DFT results

GGA-PBEsol run on Ti2CuZnSi4 (space group P-4m2), Ta substituting for Ti, 25% Ta finished: density of states within about 0.4 eV of the Fermi level = 0.233 states/eV per atom
GGA-PBE run on YNbSi4 (space group Amm2), neutral Y vacancy, 30-atom cell finished: density of states within about 0.4 eV of the Fermi level = 0.320 states/eV per atom
GGA-PBE run on tetragonal CSi₃ (space group P4̄m2), neutral Si_C defect, 32-atom cell finished: density of states within about 0.4 eV of the Fermi level = 0.117 states/eV per atom
GGA-PBE run on tetragonal Pd₅CdAs (palladium cadmium arsenide) (space group P4/mmm), Si_As defect, 1 in 4 finished: density of states within about 0.4 eV of the Fermi level = 0.414 states/eV per atom
r2SCAN meta-GGA run on WRe (space group Cmmm) finished: density of states within about 0.4 eV of the Fermi level = 0.751 states/eV per atom
SCAN run on tetragonal GeMoSi (space group I4mm), Cu_Ge defect, 20% Cu finished: density of states within about 0.4 eV of the Fermi level = 0.414 states/eV per atom
r2SCAN meta-GGA run on rhombohedral Ti-Ta-Nb-Ru compound Ti₂TaNbRu₄ (space group R3̄m), Zr_Nb defect, 1 in 4 finished: density of states within about 0.4 eV of the Fermi level = 0.941 states/eV per atom
GGA-PBEsol run on orthorhombic CrTiHfN₃ (chromium titanium hafnium nitride) (space group Imm2), neutral V_Hf defect, 30-atom cell finished: density of states within about 0.4 eV of the Fermi level = 0.301 states/eV per atom, spin polarisation near the Fermi level = -6.44 %, net spin moment of the cell = 10.76 μB, largest spin moment on one atom = 2.501 μB
DFT-LDA run on zincblende GeSn, Al_Sn defect, 25% Al finished: density of states within about 0.4 eV of the Fermi level = 0.290 states/eV per atom
r2SCAN meta-GGA run on HfAl (space group P4/mmm) finished: density of states within about 0.4 eV of the Fermi level = 0.654 states/eV per atom
GGA-PBEsol run on tetragonal Pt-Zn-Al compound Pt₆ZnAl (space group P4/mmm), Ge_Al defect, 1 in 4 finished: density of states within about 0.4 eV of the Fermi level = 0.664 states/eV per atom
GGA-PBE run on monoclinic Pt-Ag-Cu-Al compound Pt₅AgCu₃Al₃ (space group P2/m), Au_Pt defect (next to 2 Ag, 4 Al, 4 Cu and 2 Pt), 10% Au finished: density of states within about 0.4 eV of the Fermi level = 0.252 states/eV per atom
GGA-PBEsol run on beta-Cr2N (space group P-31m) finished: density of states within about 0.4 eV of the Fermi level = 1.038 states/eV per atom
DFT-LDA run on niccolite (AsNi) finished: density of states within about 0.4 eV of the Fermi level = 0.620 states/eV per atom
WC run on monoclinic CGe₃Si₃Sn (space group Pm), As_Ge defect (next to 2 Si and 2 Sn), 16.7% As finished: density of states within about 0.4 eV of the Fermi level = 0.183 states/eV per atom
GGA-PBEsol run on orthorhombic TiIrO₄ (titanium iridium oxide) (space group Cmmm), H_O defect (next to 2 Ir and 1 Ti), 1 in 16 finished: density of states within about 0.4 eV of the Fermi level = 0.308 states/eV per atom